Simulation summary

compound & functional & remark & result \\
\hline
gas-phase reaction SiH3F → SiHF + H2 & PBE0-D3(BJ) & not checked against measurements & ΔH$_{rxn}$ at 298 K 212.2 kJ mol⁻¹; reaction entropy change, ΔS$_r$, at 298 K and 1 bar 131 J/(mol K) \\
the gas-phase reaction Al(CH3CH2CH2CH2)(CH3)2 → Al(C2H5)(CH3)2 + C2H4 & optB88-vdW//PBE0-D3(BJ) & not checked against measurements & ΔH$_{rxn}$ at 298 K 97.2 kJ mol⁻¹ \\